cubic copper (Fm-3m), Se on Cu's site at the extrinsic stacking fault on (111) | RPBE on r²SCAN geometries (remark: not checked against measurements) | segregation energy (on the site nearest the fault plane, negative if bound): -0.123 eV
GaAs (F-43m), Ge on As's site at the extrinsic stacking fault on (111), charge -1 | PBEsol on rescaled r²SCAN geometries (VASP) (remark: not checked against measurements; uncertain by about 0.005 eV from the potential step across the fault) | segregation energy (on the site nearest the fault plane, negative if bound, from the side of the polar fault on which the guest's energy is lower): 0.012 eV | segregation energy (on the lowest site near the fault, negative if bound, from the side of the polar fault on which the guest's energy is lower): 0.009 eV
hexagonal silicon carbide (P6_3mc), As on Si's site at the quadruple Shockley stacking fault (4,4) on (0001), 4H polytype, Zhdanov stacking sequence running towards the silicon face, in the +1 charge state | r²SCAN (VASP) (remark: not checked against measurements; uncertain by about 0.01 eV from the potential step across the fault) | segregation energy (on the site nearest the fault plane, negative if bound, from the bulk's cubic site, from the side of the polar fault on which the guest's energy is lower): 0.128 eV | segregation energy (on the lowest site near the fault, negative if bound, from the bulk's cubic site, from the side of the polar fault on which the guest's energy is lower): 0.088 eV
Ru (P63/mmc), Ru vacancy at the I1 stacking fault on (0001) | RPBE on r²SCAN geometries (remark: not checked against measurements; the reference site may not be converged) | segregation energy (on the site nearest the fault plane, negative if bound): -0.140 eV | segregation energy (on the lowest site near the fault, negative if bound): -0.154 eV